| crystal | space group | theory | result |
|---|---|---|---|
| CdGeO3 (cadmium metagermanate) | C2/c | r2SCAN | electron effective mass m* 0.29 m_0 |
| Ca2RhSnGe | C2/m | r2SCAN | CIE L* 72; a* coordinate in CIELAB color space -1; color parameter b* -2; metric chroma C*_ab 3 |
| LiTh2Ir4Si3 | P-4m2 | r2SCAN | N(E_F) 0.55 per eV per atom |
| CeRuB2 | Pnma | r2SCAN | Drude plasma frequency 0.99 eV; RMS Fermi velocity 1.60 ×10⁵ m/s; ρ_0 × λ 89.0 ×10⁻¹⁶ Ω m²; lowest free-carrier plasma energy 0.73 eV; ω_p,max 1.36 eV; resistivity–mean free path product along the best axis 51.3 ×10⁻¹⁶ Ω m² |